Computed values

Within DFT (r2SCAN), an O atom (neighbours Ga at 1.83 Å (which has 2 O), Zn at 1.87 Å (3 O), Zn at 1.98 Å (4 O); 2.76 Å from the defect) at an O vacancy holding one H (charge 0; as H on metal; the missing O was bonded to 2 Ga and 1 Zn; nearest metals Ga at 2.1 Å, Ga at 2.5 Å, Zn at 2.7 Å, Ga at 3.4 Å and In at 3.4 Å) in amorphous InGaZnO$_4$ with a low mass density of 5.24 g cm⁻³ (remark: not checked against measurements; a learned potential made the glass; this form is never the stable one in HSE06) is found to have a ¹⁷O Fermi contact term of -68.0 MHz, a smallest-magnitude principal component of the oxygen-17 hyperfine interaction of -50.0 MHz, an intermediate-magnitude principal value of the ¹⁷O hyperfine tensor of -51.0 MHz and a principal ¹⁷O HFCC (largest in magnitude) of -104 MHz.